{"compound": "SiC (carborundum)", "space_group": "P6_3mc, #186", "system": "Si replacing C at an edge-type threading dislocation with an a-type Burgers vector, 4H stacking, [0001] line with b = 1/3⟨11-20⟩, glide on (1-100), lowest-energy reconstruction found for the core, single defect per 10.1 Å length of dislocation", "method": "HSE06 on r2SCAN geometries", "remark": "the same calculation in r2SCAN missed its lab check in Si; the clean core has a lower form, which was corrected for; may not be converged with the cell's size; a better reconstructed core would probably bind less", "binding energy to the dislocation (positive if they attract, Fermi level 0.97 eV above the valence band) [eV]": 5.89, "binding energy to the dislocation (positive if they attract, Fermi level 1.89 eV above the valence band) [eV]": 5.77}
{"compound": "Si (elemental silicon)", "space_group": "Fd-3m, #227", "system": "Ge on an interstitial site at the Frank sessile partial dislocation of interstitial type, Burgers vector 1/3⟨111⟩, line along ⟨110⟩, fault plane (111), core structure: 5/7 ring, with every atom fourfold, one defect per 15.4 Å of line", "method": "r2SCAN", "remark": "this method missed its lab check; the core shifts or is rebuilt, so it depends on the defects' spacing", "binding energy to the dislocation (positive if they attract, Fermi level 0.16 eV above the valence band) [eV]": 2.53, "binding energy to the dislocation (positive if they attract, Fermi level 0.42 eV above the valence band) [eV]": 3.04}